Computed values

- Ru (P63/mmc), Ca on Ru's site at the I1 stacking fault on (0001): DFT-r2SCAN (remark: this method missed its lab check; the reference site may not be converged) Δγ per 1% of sites (dilute random solution estimate) -29.6 mJ/m²
- Ir (Fm-3m), Y solute atom at an Ir lattice site, coherent TB on (111),: DFT-r2SCAN (remark: this method missed its lab check; the reference site may not be converged) Δγ per 1% of sites (dilute random solution estimate) -10.5 mJ/m²